Computed values

rev-vdW-DF2 run on reaction Ru(cymene)(chd)* → Ru(cymene)* + chd* on Ru(10-15) precovered with 5.9 NH per nm², 1.69 nm² cell, chd: 1,3-cyclohexadiene, cymene: p-cymene (remark: the layer rearranges into a higher form than its reference, and a lower one may exist; the search may have missed a lower arrangement of the layer) finished: TS Ru···C distance (bond cleavage) = 2.48 angstrom, magnitude of the TS imaginary frequency with the slab atoms held fixed = 55 cm-1, q_Bader(ads) at the TS = -0.69 e, ΔE_ZPE‡ for the forward reaction = 0.05 eV